orthorhombic platinum monosilicide(010) surface in Pnma (film thickness 5.4 Å) was studied in DFT (LDA), where its work function equals 5.1 eV. In the lab, PtSi (Pnma) shows a work function of 4.97 eV.
HfTiGe$_{2}$Si$_{2}$(110) surface in F222 (film thickness 10.7 Å) was studied in DFT-PBEsol, where its work function equals 4.1 eV.
Within DFT-r2SCAN, As$_{Te}$ (site 2 of 5) in a sheet of ordered MoS$_{0.75}$Te$_{1.25}$ (with 20% arsenic) (remark: doubtful) is found to have a work function of 5.1 eV.
The (111) surface of L12 Fe3Pt in Pm-3m (6.4 Å film) was studied in DFT-r2SCAN, where its work function equals 4.9 eV.